{"formula": "Ag2Ga5Al4", "sg": "C2/m", "xc": "DFT-r2SCAN", "ρ_calc [g/cm³]": 5.79}
{"formula": "Y2Co12P7", "sg": "P-6", "xc": "DFT-r2SCAN", "ρ_calc [g/cm³]": 7.34}
{"formula": "Li2RuBr6", "sg": "P-31m", "xc": "r2SCAN+rVV10", "ρ_calc [g/cm³]": 4.40}
{"formula": "Cs7Co4Se8", "sg": "C2/c", "xc": "r2SCAN+rVV10", "ρ_calc [g/cm³]": 4.67}